Calculated properties

Within r2SCAN+rVV10 on rev-vdW-DF2 geometries, an ordered monolayer of the carboxylic acid C13H10O2 (R-COOH → RCOO* + ½ H2, R = biphenyl-4-yl) on clean Mo(110) (4.09 molecules/nm², 2 per cell) (remark: not checked against measurements) is found to have a bare-substrate work function of 4.77 eV.